BaSrZn₂SiGa in P3m1, No. 156 (keeping the BaSrZn₂SiSn lattice) was studied in r2SCAN (remark: doubtful), where its intraband plasma frequency ωp (isotropic average) equals 3.186 eV, its intraband plasma energy for polarisation parallel to the basal plane equals 3.766 eV, its intraband plasma frequency ωp (E ∥ c) equals 1.443 eV and its (ρλ)_c equals 58.56 10⁻¹⁶ Ω m².
ZnAuIrZr in I-4m2, No. 119 was studied in r2SCAN (remark: doubtful), where its intraband plasma frequency ωp (isotropic average) equals 1.671 eV, its intraband plasma frequency ωp (E ∥ c) equals 1.378 eV, its ab-plane ρ × λ equals 68.94 10⁻¹⁶ Ω m² and its (ρλ)_c equals 72.27 10⁻¹⁶ Ω m².
Ag₂CaP in Cm, No. 8 was studied in LDA (remark: doubtful: the differences between the cells may be largely numerical noise or rounding), where its intraband plasma frequency ωp (isotropic average) equals 3.641 eV and its directionally averaged resistivity–mean free path product equals 20.11 10⁻¹⁶ Ω m².
Within PBEsol, ZrScTe in P4/nmm, No. 129 is found to have an intraband plasma frequency ωp (isotropic average) of 3.705 eV, an intraband plasma energy for polarisation parallel to the basal plane of 4.221 eV, an intraband plasma frequency ωp (E ∥ c) of 2.354 eV, a directionally averaged resistivity–mean free path product of 16.36 10⁻¹⁶ Ω m², an ab-plane ρ × λ of 13.69 10⁻¹⁶ Ω m² and a (ρλ)_c of 26.81 10⁻¹⁶ Ω m².